Calculated properties

compound  space group  theory  specific heat at constant volume at 298 K [J/g·K]
lanthanum fluoride molybdate (LaMoO4F)  C2/m  r²SCAN  0.432
Sr5As3O12F  P6_3/m  r²SCAN  0.467
Cs2KAs  P63/mmc  r2SCAN+rVV10  0.260
GaMnLa3S7  P6_3  r²SCAN  0.361
α-manganese(II) sulfate  -  r2SCAN+U  0.654
BaNiSe2O8  R-3  r2SCAN+U  0.460
Ti4CaO8  P-1  r2SCAN+U  0.676
ZnMg2As2  P3m1  r²SCAN  0.443